Computed values

NbMoS4 in Cm, #8 was studied in r2SCAN+D3(BJ), where its mean atomic volume equals 18.5 Å3/atom.
A sheet of SnSb2Te4 (two layers, parallel, Te over Sb) was studied in HSE06@PBE, where its conduction band minimum below the vacuum level equals 4.10 eV.
A 2D form of Bi2Te3 was studied in LDA, where its ΔHf equals -0.14 eV per atom.
A 2D form of AsSbSe2Te (bilayer, parallel stacking, Se over Se) was studied in PBE+D3(BJ) (remark: doubtful), where its ionization potential equals 5.31 eV.
Within GW (G0W0 from PBE), MoWSe3Te in P3m1, #156 (superlattice period 1 + 1) (remark: doubtful) is found to have a calculated band gap Eg of 0.90 eV.
A 2D form of MoS2 was studied in PBE, where its conduction band minimum below the vacuum level equals 4.13 eV.
Within MACE-MPA-0 (machine-learned potential), TaNbN2 in Pmm2 (4 + 4 superlattice) is found to have a ΔHf of -0.99 eV per atom.
GaAlAs2 in Pmc2_1, #26 was studied in PBEsol, where its lattice constant a equals 4.016 Å, its lattice constant b equals 6.938 Å, its c-axis length equals 6.601 Å, its ρ_calc equals 4.452 g cm⁻³, its average nearest-neighbour interatomic distance equals 2.457 Å and its mean nearest-neighbour (NN) distance of gallium for a coordination number of 4 equals 2.466 Å.
WRu2Co in P-6m2, #187 was studied in r2SCAN, where its calculated band gap Eg equals 0.00 eV.
Within PET-OMAD-S (machine-learned potential), a 2D form of WTe2 (remark: doubtful: it includes the strain energy of another functional's geometry) is found to have a ΔHf of -0.03 eV per atom.
Within PET-OMat-S+D3(BJ) (machine-learned potential), Ga4AsPSb2 in P-4m2, #115 (superlattice period 1 + 1) is found to have an elastic stiffness constant C44 of 44.00 GPa, a Poisson's ratio (Voigt–Reuss–Hill average) of 0.254, a Vickers hardness HV from an empirical formula of 5.298 GPa, a longitudinal sound speed in the polycrystalline material of 4.521 km s⁻¹, a transverse acoustic velocity vT in polycrystalline form of 2.596 km s⁻¹ and a Debye temperature (elastic) of 293.4 K.
Within PBE+D3(BJ), a 2D form of HfSeTe (bilayer, 0° twist, Te atop Se) (remark: doubtful) is found to have a workfunction of 4.84 eV.